{"formula": "surface-bound N2 on aluminum-terminated θ-CuAl2(001)", "xc": "optB88-vdW//rev-vdW-DF2", "remark": "the same calculation in rev-vdW-DF2 missed its lab check on binding energies; the surface itself rearranges", "harmonic free energy of adsorption at 10 Pa (200 °C) [eV]": 0.59, "harmonic free energy of adsorption at 10 Pa (300 °C) [eV]": 0.84, "harmonic free energy of adsorption at 10 Pa (400 °C) [eV]": 1.09}